Computed values

Q: What does ωB97M-V/SMD//B3LYP-D4 with no outer waters give for [Sr(C2H5O7P2)(H2O)7]⁻ in aqueous solution (dodecahedral, singlet, ligand bound by 1 phosphoryl O, protonated at alcohol O and phosphoryl O; ligand, in any protonation state: 1-hydroxyethane-1,1-diphosphonate)?
A: The intrinsic atomic orbital charge on Sr is 1.78 e, the intrinsic atomic orbital charge on the 1-hydroxyethane-1,1-diphosphonate ligand is -2.62 e, the mean intrinsic atomic orbital charge per water ligand is -0.02 e and the intrinsic atomic orbital charge on the most positive H is 0.424 e.